First-principles data

Formula; Space group; Method; Largest on-site spin moment [μ_B]
cubic LiSrTiH6; F-43m, no. 216; PBEsol; 0.725